Calculated properties

At the DFT (r2SCAN) level, a lithium substitutional on aluminum (LiAl) (site 1 of 2) in D022 tantalum trialuminide (1 in 27) shows an a-axis lattice constant of 3.835 angstrom, a c-axis length of 8.513 angstrom, an average nearest-neighbor distance at the 12-coordinate dopant site of 2.804 angstrom and a volume change per atom of 0.031 %. According to DFT (r2SCAN), Ga8GePt6 (space group R-3) has an a-axis lattice constant of 7.348 angstrom and a c-axis length of 15.88 angstrom. According to DFT (PBEsol), a lead substitutional on germanium (PbGe) (6-fold site) in CoEuGe3 (space group I4mm) (1 in 15) has an a-axis lattice constant of 4.286 angstrom, a c-axis length of 9.861 angstrom, an average nearest-neighbor distance at the 2-coordinate dopant site of 2.510 angstrom and a volume change per atom of 2.968 %. According to DFT (r2SCAN), CdMg3S8Zn4 (space group Cm) has an a-axis lattice constant of 26.52 angstrom, a unit cell dimension b of 3.919 angstrom and a c-axis length of 6.821 angstrom. According to DFT (PBEsol), an iron substitutional on cobalt (FeCo) (site 3 of 5) in Co5Ir2Rh3 (space group P3m1) (20% Fe) has an a-axis lattice constant of 2.632 angstrom, a c-axis length of 20.64 angstrom, an average nearest-neighbor distance at the 12-coordinate dopant site of 2.545 angstrom and a volume change per atom of 0.593 %. At the hybrid DFT (HSE06) level, BaMg2O8P2 (space group P-3) shows an a-axis lattice constant of 5.334 angstrom, a c-axis length of 8.084 angstrom, a density ρ of 3.134 g/cc, a mean nearest-neighbour (NN) spacing of 1.678 angstrom and an average distance between P and its 4 nearest neighbours of 1.532 angstrom. At the DFT (r2SCAN) level, B3Cd5FO9 (space group Cm) shows an a-axis lattice constant of 8.041 angstrom, a unit cell dimension b of 15.89 angstrom and a c-axis length of 3.431 angstrom. According to DFT (r2SCAN), an yttrium substitutional on titanium (YTi) (site 3 of 3) in Ba2O13Ti6 (space group C2/m) (1 in 12) has an a-axis lattice constant of 15.38 angstrom, a unit cell dimension b of 3.961 angstrom, a c-axis length of 9.099 angstrom, an average nearest-neighbor distance at the 6-coordinate dopant site of 2.225 angstrom and a volume change per atom of 2.886 %. At the DFT (r2SCAN) level, a sodium substitutional on calcium (NaCa) (8-fold site) in Ca2GaIr2Si (space group P4mm) (1 in 8) shows an a-axis lattice constant of 4.193 angstrom, a c-axis length of 6.915 angstrom, an average nearest-neighbor distance at the 8-coordinate dopant site of 3.106 angstrom and a volume change per atom of -0.461 %. At the DFT (PBEsol) level, BiGeTe3 (space group P-1) shows an a-axis lattice constant of 4.194 angstrom, a unit cell dimension b of 6.078 angstrom and a c-axis length of 12.02 angstrom. At the DFT (r2SCAN) level, a hafnium substitutional on niobium (HfNb) in Mo5Nb (space group C2/m) (1 in 6) shows an a-axis lattice constant of 9.518 angstrom, a unit cell dimension b of 4.502 angstrom, a c-axis length of 5.491 angstrom, an average nearest-neighbor distance at the 8-coordinate dopant site of 2.793 angstrom and a volume change per atom of 0.408 %. According to DFT (r2SCAN), a tellurium substitutional on selenium (TeSe) (site 1 of 2) in SbSc5Se4 (space group C2/m) (1 in 12) has an a-axis lattice constant of 6.840 angstrom, a unit cell dimension b of 19.72 angstrom, a c-axis length of 3.937 angstrom, an average nearest-neighbor distance at the 6-coordinate dopant site of 2.948 angstrom and a volume change per atom of 1.542 %. According to DFT (r2SCAN), Ni2Rh2Pd (space group Immm) has an a-axis lattice constant of 2.658 angstrom, a unit cell dimension b of 3.666 angstrom, a c-axis length of 13.29 angstrom, a density ρ of 11.02 g/cc, a mean nearest-neighbour (NN) spacing of 2.616 angstrom and an average distance between Rh and its 12 nearest neighbours of 2.632 angstrom. At the DFT (r2SCAN) level, Mg5NbO6 (space group C2/m) shows an a-axis lattice constant of 5.250 angstrom, a unit cell dimension b of 9.063 angstrom, a c-axis length of 5.223 angstrom, a density ρ of 4.411 g/cc, a mean nearest-neighbour (NN) spacing of 2.071 angstrom and a lattice angle β of the conventional cell of 109.9 degrees. At the DFT (r2SCAN) level, BaCu2Rh (space group R3m) shows an a-axis lattice constant of 4.318 angstrom and a c-axis length of 16.18 angstrom. According to DFT (r2SCAN), a germanium substitutional on silicon (GeSi) (site 3 of 3) in 5H-AlCaSi (1 in 20) has an a-axis lattice constant of 4.191 angstrom, a c-axis length of 21.94 angstrom, an average nearest-neighbor distance at the 3-coordinate dopant site of 2.467 angstrom and a volume change per atom of 0.100 %. At the DFT (r2SCAN) level, CrMoSc2 (space group P4mm) shows an a-axis lattice constant of 3.120 angstrom and a c-axis length of 7.563 angstrom. At the DFT (PBEsol) level, CFe3Mg (space group R-3m) shows an a-axis lattice constant of 5.333 angstrom and a c-axis length of 6.533 angstrom. At the DFT (r2SCAN) level, Cd substituting for Mg (14-fold site) in Mg3La4Ge (space group P4/mmm) (1 in 12) shows an a-axis lattice constant of 3.987 angstrom, a c-axis length of 15.14 angstrom, an average nearest-neighbor distance at the 14-coordinate dopant site of 3.673 angstrom and a volume change per atom of -0.324 %. At the DFT (PBEsol) level, CCr2Hf4N5 (space group P-3m1) shows an a-axis lattice constant of 3.147 angstrom and a c-axis length of 14.81 angstrom. At the DFT (r2SCAN) level, a chromium substitutional on indium (CrIn) in chalcopyrite AIS (space group I-42d) (1 in 10) shows an a-axis lattice constant of 5.896 angstrom, a c-axis length of 11.16 angstrom, an average nearest-neighbor distance at the 4-coordinate dopant site of 2.305 angstrom and a volume change per atom of -1.543 %. At the DFT (PBEsol) level, a bismuth substitutional on antimony (BiSb) in Pd3Sb4U3 (space group I-43d) (1 in 16) shows an a-axis lattice constant of 9.601 angstrom, an average nearest-neighbor distance at the 3-coordinate dopant site of 2.771 angstrom and a volume change per atom of 0.432 %. According to DFT (r2SCAN), Mg3Ag2Ga9 (space group C2/m) has an a-axis lattice constant of 12.82 angstrom, a unit cell dimension b of 9.667 angstrom, a c-axis length of 4.317 angstrom, a density ρ of 6.025 g/cc, a mean nearest-neighbour (NN) spacing of 2.680 angstrom and a lattice angle β of the conventional cell of 109.3 degrees. According to r²SCAN+D3(BJ), a germanium substitutional on niobium (GeNb) in 1T-niobium disulphide (1 in 9) has an a-axis lattice constant of 3.410 angstrom, a c-axis length of 5.806 angstrom, an average nearest-neighbor distance at the 6-coordinate dopant site of 2.415 angstrom and a volume change per atom of 1.183 %.